Simulation summary

AlGaAsSb (Pmm2), ε_[100] = -1%, uniaxial by DFT (PBE) → unit-cell parameter a 4.189 Å, lattice parameter b 4.243 Å, length of lattice vector c 5.998 Å, ρ_calc 4.570 g/cc, mean nearest-neighbour (NN) spacing 2.553 Å, minimum first-shell distance around Al 2.512 Å
Zr2S3Se (P3m1) by DFT-LDA → volume 21.9 Å³ per atom